Within r²SCAN+rVV10, a substrate-free (100) slab of 6 cation planes cut from body-centered tetragonal ZnO (space group P42/mnm) (indexed on a 5.5 × 5.5 × 3.3 Å cell, 2×1 cell, with 2 H2O taken up on each face per 36 Å² cell) (remark: not checked against measurements) is found to have a separation of cation layers 1 and 2 (layer 1 outermost, mean of the two faces) of 2.793 angstrom, a separation of cation layers 2 and 3 (layer 1 outermost, mean of the two faces) of 2.759 angstrom and a separation of cation layers 3 and 4 (layer 1 outermost, mean of the two faces) of 2.752 angstrom.

Within optB88-vdW//rev-vdW-DF2, the reaction SiH2N(CH3)2* → N(CH3)2* + SiH2* on Si/Ti-terminated Ti5Si3(0001) (remark: not checked against measurements; the program warned about an electronic state) is found to have an energy change of the surface reaction, each species adsorbed on its own of 0.14 eV.

Within r²SCAN+rVV10, GaN(0001) with OH on three of every four top Ga atoms and H$_2$O on the fourth, with adsorbed NO (coverage 0.95 per nm², intact) (remark: the slab has an unscreened polarization field; the surface is metastable, as it has a lower form) is found to have a deformation energy of the surface of 0.01 eV, an adsorbate distortion energy of 0.00 eV, an interaction energy of the deformed adsorbate and surface of -0.23 eV, a nonlocal dispersion contribution to the adsorption energy of -0.09 eV, a zero-point energy change upon adsorption (ΔZPE) of 0.03 eV and a harmonic wavenumber of the highest-frequency adsorbate mode of 1934 cm-1.

Within r²SCAN with HSE06 band edges + a polaron self-interaction correction, a Sr atom occupying a Zr lattice site in zircon (O$_4$SiZr) (remark: a charge may not be stable) is found to have a ZPL energy for electron capture by the -1 charge state of 5.15 eV, a Franck–Condon shift for electron capture at charge -1 of 1.15 eV, an average phonon energy ⟨ħω⟩ for electron trapping at a defect of charge -1 of 77 meV, a S (Huang–Rhys, lower bound) for e⁻ capture at q = -1 of 15.0, a classical energy barrier to non-radiative electron capture by the defect in charge state -1 of 3.47 eV and an emission bandwidth at room temperature for electron capture by a center of charge -1 of 0.74 eV.

Within optB86b-vdW on r²SCAN geometries, Bi diffusing by the vacancy mechanism in cubic W [#223] (on W's site, paired with a vacancy of W) (remark: the same calculation in r2SCAN missed its lab check on differences between solutes) is found to have a diffusion activation energy at the equilibrium vacancy concentration of 5.57 eV and an activation energy of diffusion at a fixed vacancy concentration of 1.97 eV.

An added Si atom (bonded to 4 Si at 2.15 to 2.16 Å; 6.8 Å into the 4H-SiC from the interface) at Si on C's site (charge 0; 6.8 Å into the 4H-SiC from the interface) in a stack of heterostructure of SiO$_2$ on 4H-SiC with (11-20) substrate orientation was studied in HSE06 ΔSCF (remark: atoms' shifts narrowly missed their lab check; one small model of the interface; the frozen core made Si's shifts 12% too large in test molecules), where its Si 2p core-level shift relative to the mean binding energy inside defect-free 4H-SiC equals -3.09 eV.

Within LC-ωPBE-D3(BJ)/SMD//B3LYP-D4, the cleavage of the Ti–O bond by H$_3$PO$_4$ in water for the Ti(OH)$_3$-OTi(OH)$_3$ cluster model of TiO$_2$ (2 further explicit waters, etchant at 1 mol/L, a path on which the metal first binds the new group) (remark: this method missed its lab check; B3LYP-D4 and ωB97M-V disagree, so the saddle may be misplaced; the metal has fewer neighbors than in many solids, so may react far more easily than its film; the metal may hold too few waters; ωB97M-V's barriers on metals are below measured ones; forms with a further bridge, which can be much lower, were left out) is found to have a Gibbs energy of activation at 25 °C taken as the largest increase from the reactants or any preceding minimum on or off the reaction path of 50.4 kJ mol⁻¹ and a lg(k/s⁻¹) per bond from Eyring theory at 25 °C and c(etchant) = 1 mol/L of 4.0.

Within r²SCAN molecular dynamics, the tellurium recoil atom in Sb$_2$Te$_3$ (tetradymite structure, bonded to 3 Sb, 140-atom cell at 0 K, at r2SCAN+rVV10's lattice, kicked along [0.93 -1 0.07 -0.01], 36° from pointing at a bonded neighbour, on a line that passes 1.8 Å from the Sb atom 2.4 Å ahead, one trajectory after a recoil of 8.29 eV) is found to have an E$_{pot}$(t = 8.04 fs) − E$_{pot}$(perfect crystal) of 0.16 eV, an E$_{pot}$(t = 11.25 fs) − E$_{pot}$(perfect crystal) of 0.33 eV, an E$_{pot}$(t = 17.79 fs) − E$_{pot}$(perfect crystal) of 0.89 eV, an E$_{pot}$(t = 24.63 fs) − E$_{pot}$(perfect crystal) of 1.77 eV, an E$_{pot}$(t = 36.03 fs) − E$_{pot}$(perfect crystal) of 3.10 eV and an E$_{pot}$(t = 54.51 fs) − E$_{pot}$(perfect crystal) of 3.12 eV.